DFT results

h-BN (No. 194), N vacancy, at the measured lattice, charge 0, spin 1/2, about Cs symmetry, nucleus: B with 2 N at 1.46 to 1.48 Å, 2.42 Å from the atom with the most spin, mean of 2 alike by r²SCAN on HSE06 geometries (remark: in a test radical the isotropic part was over 25% off the all-electron value) -> a_iso(¹¹B) 57.6 MHz, ¹¹B anisotropic hyperfine constant b (A∥ = a + 2b) 12.4 MHz
Y2Ni3Si5 (No. 72), geometry optimized at the r²SCAN level, axis convention c < a < b by r²SCAN + Boltzmann transport with a constant relaxation time (remark: this method missed its lab check on Hall coefficients for a constant mean free path) -> ordinary R_H (B ∥ a, B → 0, 295 K) 7.81 ×10⁻¹⁰ m³/C, low-field ordinary Hall constant at 295 K for a field applied along the b direction (positive if hole-like) 9.76 ×10⁻¹⁰ m³/C, ordinary Hall resistivity per unit field ρ_H/B at 295 K for weak B along c (negative for electron-like conduction) 14.5 ×10⁻¹⁰ m³/C, direction-averaged ordinary low-field Hall coefficient R_H at 295 K (negative for electrons) 10.7 ×10⁻¹⁰ m³/C
bare Mo(110) slab, reaction MoO2Cl2 → MoOCl2* + O* at a full inhibitor layer of methanethiol (bound by MeSH → CH3S* + ½ H2; 7.8 per nm²), slab cell with a surface area of 1.54 nm² by rev-vdW-DF2//r²SCAN+rVV10 (remark: not checked against measurements) -> reaction energy to the adsorbed products, relative to the separated reactants -1.25 eV
CH3CHCH2N(CH3)CH3* → CH3N(CH3)CH2CHCH2* + H* on the Al-terminated θ-CuAl2(001) surface by rev-vdW-DF2 (remark: not checked against measurements) -> ΔE of reaction with adsorbates at infinite separation 0.43 eV
isolated neutral Li–Rh atom pair, lowest state found, impact parameter b = 0, vs. E_cm by scalar-relativistic r²SCAN (remark: not checked against measurements) -> closest-approach distance at 1000 eV 0.3211 Å, closest-approach distance at 3000 eV 0.1881 Å
the gas-phase dissociative ionization e⁻ + Sc(vinyl)Cl2 → ScCl2 + C2H3⁺ + 2 e⁻ by B2GP-PLYP-D3(BJ)//ωB97X-D3(BJ) (remark: not checked against measurements) -> thermodynamic energy threshold E_thr at 0 K 12.27 eV
0.25 ML O(hcp)/Ru(0001)-(2×2), C atom (bonded to 3 H and N; C-N 1.40 Å; one of 3 alike) of intact adsorbed Al(NMe2)3, surface concentration Γ = 0.99 nm⁻² by r²SCAN ΔSCF on r²SCAN+rVV10 geometries (remark: its lab check passed, but had no case like this) -> E_B(C 1s) (E_F = 0, calibrated to one experimental line) 285.01 eV
amorphous SiO2 surface at a coverage of 4.1 OH per nm², C atom (in CH3Ga; bonded to 3 H and Ga) of the adsorbed product of the step O-H* + O-GaMe2* → (O)2GaMe* + CH4 (earlier: GaMe3 binds at O-H and loses Me as CH4), surface concentration Γ = 0.69 nm⁻² by r²SCAN on r²SCAN+rVV10 geometries (remark: one small patch, and a learned potential made the glass; the surface is metastable, as it has a lower form; the product may have lower forms) -> Bader charge on C in the ground state -0.40 e, q_Bader(C) with the core hole (hole charge included) -1.21 e, number of electrons gained by the adsorbate on core-hole formation from Bader analysis, which overestimates the charge transfer 0.21